Task: estimate the r2SCAN+D4 result for rhombohedral AuIRb2 in R-3m.
Answer: theoretical bandgap energy 3.32 eV

Q: What does HISS give for monoclinic CaClI in C2/m (+3% [001] uniaxial strain)?
A: The theoretical Eg (direct) is 5.793 eV.